First-principles data

Calculations on an aluminum(111)/lithium chloride (001) (rock salt type) stack with r2SCAN+rVV10 with HSE06 band edges yield an n-type Schottky barrier height of 3.77 eV.

Calculations on the Gd$_3$Si$_5$/cadmium selenide (000-1) interface with r2SCAN with HSE06 band edges (remark: this method failed a lab check: a barrier's change between two contacts on one III–V crystal; this method failed a lab check: a barrier's change between two nitrides or other such compounds on Si or Ge; 4f levels left out) yield an n-type Schottky barrier height of -0.695 eV and a p-type Schottky barrier height of 2.11 eV.

Calculations on I4/mcm dicobalt boride (101)/Fd-3m germanium(100) with r2SCAN+rVV10 with HSE06 band edges (remark: this method failed a lab check: a barrier's change between two metals on one substrate) yield an n-type Schottky barrier height of 0.591 eV and a p-type Schottky barrier height of 0.0800 eV.

Calculations on P4$_1$2$_1$2 Ti$_5$Si$_4$(001)/Pnma sodium pentasulfide (001) with r2SCAN+rVV10 with HSE06 band edges (remark: this method failed a lab check: a barrier's change between two metals on one substrate) yield an n-type Schottky barrier height of 1.49 eV and a p-type Schottky barrier height of 1.29 eV.

With r2SCAN+rVV10 with HSE06 band edges, we obtain for P42/mnm MoO2(100) on Pna21 LiB3O5(100) (remark: this method failed a lab check: a barrier's change between two metals on one substrate) an n-type Schottky barrier height of 3.39 eV and a p-type Schottky barrier height of 5.03 eV.

With r2SCAN+rVV10 with HSE06 band edges, we obtain for NiAl(110) on CaTiO3(001) (orthorhombic perovskite structure) an n-type Schottky barrier height of 0.0341 eV.

With r2SCAN+rVV10 with HSE06 band edges, we obtain for R-3m PtCoO$_2$(0001)/I4$_1$/amd titanium dioxide (101) (remark: this method failed a lab check: a barrier's change between two metals on one substrate) an n-type Schottky barrier height of 0.574 eV and a p-type Schottky barrier height of 3.02 eV.

Calculations on P6/mmm NbAu$_2$(10-10)/Fm-3m zirconia(111) with r2SCAN+rVV10 with HSE06 band edges (remark: this method failed a lab check: a barrier's change between two metals on one substrate) yield an n-type Schottky barrier height of 0.685 eV and a p-type Schottky barrier height of 4.31 eV.